First-principles data

Q: What does r2SCAN meta-GGA give for diffusion of interstitial chlorine in TaB2 (tantalum diboride) (space group P6/mmm, No. 191) (remark: not checked against measurements; the real crystal is probably full of vacancies, unlike this ideal one; the small cell strains the interstitial, raising its energy; the small cell strains the saddle, raising its energy)?
A: The diffusion barrier in the (001) plane without zero-point correction is 0.91 eV and the ZPE-corrected diffusion barrier in the (001) plane is 0.89 eV.

Task: estimate the RPBE on rescaled r2SCAN geometries result for diffusion of interstitial sulfur in WSi2 (tungsten silicide) (space group I4/mmm, No. 139) (remark: not checked against measurements).
Answer: diffusion barrier in the (001) plane without zero-point correction 1.11 eV and energy barrier to diffusion parallel to the (001) plane with zero-point vibrational energy from r2SCAN 1.09 eV

Q: What does PBEsol on rescaled r2SCAN geometries give for B migration by the interstitial mechanism in Zr (space group P63/mmc) (remark: the same calculation in r2SCAN missed its lab check on diffusivities)?
A: The diffusion barrier in the (001) plane without zero-point correction is 1.25 eV and the energy barrier to diffusion parallel to the (001) plane with zero-point vibrational energy from r2SCAN is 1.21 eV.

Task: estimate the RPBE on rescaled r2SCAN geometries result for diffusion of interstitial bromine in IrSi (iridium monosilicide) (space group Pnma, No. 62) (stable configuration: substitutional Br on the Si sublattice plus the ejected Si atom) (remark: not checked against measurements; the lowest interstitial has a host atom off its site, which may take a high barrier to reach; the small cell strains the interstitial, raising its energy; the small cell strains the saddle, raising its energy).
Answer: diffusion barrier in the (001) plane without zero-point correction 1.53 eV and energy barrier to diffusion parallel to the (001) plane with zero-point vibrational energy from r2SCAN 1.53 eV

Q: What does r2SCAN meta-GGA give for diffusion of interstitial nitrogen in Ta2C (ditantalum carbide) (space group P-3m1, No. 164) (remark: not checked against measurements)?
A: The diffusion barrier in the (001) plane without zero-point correction is 2.52 eV and the ZPE-corrected diffusion barrier in the (001) plane is 2.52 eV.